Computed values

## Br2Cl4K2Re (space group C2/m)
r²SCAN+rVV10 results
nearest-neighbour bond length d(Re–Cl): 2.36 Å
nearest-neighbour bond length d(Re–Br): 2.52 Å
nearest-neighbour bond length d(K–Cl): 3.29 Å

## Ir7Si4Zr3 (space group C2/m)
DFT-r2SCAN results
nearest-neighbour bond length d(Ir–Si): 2.32 Å
nearest-neighbour bond length d(Zr–Si): 2.77 Å
nearest-neighbour bond length d(Zr–Ir): 2.86 Å